DFT results

Task: estimate the DFT-r2SCAN result for the vanadium molybdenum phosphide VMoP₂ in Pmc2₁, no. 26.
Answer: V 3d projected DOS at the Fermi level (states/eV per V atom) 0.79, Mo 4d projected DOS at the Fermi level (states/eV per Mo atom) 0.76 and P 3p projected DOS at the Fermi level (states/eV per P atom) 0.086

Task: estimate the DFT-r2SCAN result for the mercury cadmium oxide HgCd₂O₃ in Imm2, no. 44.
Answer: Hg 5d projected DOS at the Fermi level (states/eV per Hg atom) 0.008, Cd 4d projected DOS at the Fermi level (states/eV per Cd atom) 0.004 and O 2p projected DOS at the Fermi level (states/eV per O atom) 0.025

Task: estimate the DFT-r2SCAN result for Ba2Ag5Al5 in Pmmm.
Answer: Ba 5d projected DOS at the Fermi level (states/eV per Ba atom) 0.64, Ag 4d projected DOS at the Fermi level (states/eV per Ag atom) 0.054 and Al 3p projected DOS at the Fermi level (states/eV per Al atom) 0.48

Task: estimate the DFT-r2SCAN result for intermetallic LaAuZn₁₁ in C2/m, no. 12.
Answer: La 5d projected DOS at the Fermi level (states/eV per La atom) 0.73, La 4f projected DOS at the Fermi level (states/eV per La atom) 0.084, Au 5d projected DOS at the Fermi level (states/eV per Au atom) 0.059 and Zn 3d projected DOS at the Fermi level (states/eV per Zn atom) 0.006

Task: estimate the r2SCAN+rVV10 result for the cesium osmium hydride Cs₄OsH₆ in Im3̄m, no. 229.
Answer: Os 5d projected DOS at the Fermi level (states/eV per Os atom) 2.62 and H 1s projected DOS at the Fermi level (states/eV per H atom) 0.016

Task: estimate the DFT-r2SCAN result for intermetallic La₂MgIr₃Sn₄ in P4̄m2, no. 115.
Answer: La 5d projected DOS at the Fermi level (states/eV per La atom) 0.72, La 4f projected DOS at the Fermi level (states/eV per La atom) 0.094, Ir 5d projected DOS at the Fermi level (states/eV per Ir atom) 0.67, Sn 5s projected DOS at the Fermi level (states/eV per Sn atom) 0.028 and Sn 5p projected DOS at the Fermi level (states/eV per Sn atom) 0.44

Q: What does DFT-r2SCAN give for intermetallic Y₅PtCu₂ in I4/mcm, no. 140?
A: The Y 4d projected DOS at the Fermi level (states/eV per Y atom) is 1.14, the Pt 5d projected DOS at the Fermi level (states/eV per Pt atom) is 0.17 and the Cu 3d projected DOS at the Fermi level (states/eV per Cu atom) is 0.12.

Q: What does r2SCAN+rVV10 give for the titanium niobium sulfide Ti₂NbS₆ in C2/m, no. 12?
A: The Ti 3d projected DOS at the Fermi level (states/eV per Ti atom) is 0.63, the Nb 4d projected DOS at the Fermi level (states/eV per Nb atom) is 0.96 and the S 3p projected DOS at the Fermi level (states/eV per S atom) is 0.12.

Q: What does DFT-r2SCAN give for Zr8C3ON3 in R-3m?
A: The Zr 4d projected DOS at the Fermi level (states/eV per Zr atom) is 0.72, the C 2p projected DOS at the Fermi level (states/eV per C atom) is 0.14, the O 2p projected DOS at the Fermi level (states/eV per O atom) is 0.12 and the N 2p projected DOS at the Fermi level (states/eV per N atom) is 0.18.

Q: What does DFT-r2SCAN give for the strontium iridium gallium silicide Sr₂Ir₂GaSi in P4mm, no. 99?
A: The Sr 4d projected DOS at the Fermi level (states/eV per Sr atom) is 0.64, the Ir 5d projected DOS at the Fermi level (states/eV per Ir atom) is 0.27, the Ga 4s projected DOS at the Fermi level (states/eV per Ga atom) is 0.024, the Ga 4p projected DOS at the Fermi level (states/eV per Ga atom) is 0.33 and the Si 3p projected DOS at the Fermi level (states/eV per Si atom) is 0.28.

Task: estimate the DFT-r2SCAN result for the barium ruthenium germanide BaRu₄Ge₄ in I4/m, no. 87.
Answer: Ba 5d projected DOS at the Fermi level (states/eV per Ba atom) 0.12, Ru 4d projected DOS at the Fermi level (states/eV per Ru atom) 0.40, Ge 4s projected DOS at the Fermi level (states/eV per Ge atom) 0.024 and Ge 4p projected DOS at the Fermi level (states/eV per Ge atom) 0.20

Q: What does DFT-r2SCAN give for the titanium vanadium arsenide TiVAs₂ in P3̄m1, no. 164?
A: The Ti 3d projected DOS at the Fermi level (states/eV per Ti atom) is 0.95, the V 3d projected DOS at the Fermi level (states/eV per V atom) is 0.83, the As 4s projected DOS at the Fermi level (states/eV per As atom) is 0.006 and the As 4p projected DOS at the Fermi level (states/eV per As atom) is 0.12.

Task: estimate the DFT-r2SCAN result for intermetallic Sc₃Rh₂Ga₉ in Immm, no. 71.
Answer: Sc 3d projected DOS at the Fermi level (states/eV per Sc atom) 0.54, Rh 4d projected DOS at the Fermi level (states/eV per Rh atom) 0.51, Ga 4s projected DOS at the Fermi level (states/eV per Ga atom) 0.019 and Ga 4p projected DOS at the Fermi level (states/eV per Ga atom) 0.16

Task: estimate the DFT-r2SCAN result for intermetallic Pu₂RuPb in P4/mmm, no. 123.
Answer: Pu 6d projected DOS at the Fermi level (states/eV per Pu atom) 0.23, Pu 5f projected DOS at the Fermi level (states/eV per Pu atom) 1.34, Ru 4d projected DOS at the Fermi level (states/eV per Ru atom) 0.32, Pb 6s projected DOS at the Fermi level (states/eV per Pb atom) 0.042 and Pb 6p projected DOS at the Fermi level (states/eV per Pb atom) 0.33

Task: estimate the r2SCAN+rVV10 result for EuCuBi in P63/mmc.
Answer: Eu 5d projected DOS at the Fermi level (states/eV per Eu atom) 0.20, Eu 4f projected DOS at the Fermi level (states/eV per Eu atom) 0.17, Cu 3d projected DOS at the Fermi level (states/eV per Cu atom) 0.021, Bi 6s projected DOS at the Fermi level (states/eV per Bi atom) 0.004 and Bi 6p projected DOS at the Fermi level (states/eV per Bi atom) 0.061

Task: estimate the r2SCAN+rVV10 result for AuGeTe in P1, no. 1.
Answer: Au 5d projected DOS at the Fermi level (states/eV per Au atom) 0.014, Ge 4s projected DOS at the Fermi level (states/eV per Ge atom) 0.012, Ge 4p projected DOS at the Fermi level (states/eV per Ge atom) 0.025, Te 5s projected DOS at the Fermi level (states/eV per Te atom) 0.002 and Te 5p projected DOS at the Fermi level (states/eV per Te atom) 0.038